DFT results

Ac2CdN2Br2 (C2/m); r2SCAN+rVV10; Cd 4d orbital occupancy per atom: 9.9; centroid of the occupied Cd 4d PDOS (E_VBM = 0): -7.50 eV; Ac 6d orbital occupancy per atom: 1.5; centroid of the occupied Ac 6d PDOS (E_VBM = 0): -2.12 eV; Ac 5f orbital occupancy per atom: 0.5; centroid of the occupied Ac 5f PDOS (E_VBM = 0): -1.85 eV
C₁₈H₁₄O₃ (P1̄, #2); r2SCAN+rVV10; heat of formation: -0.1 eV per atom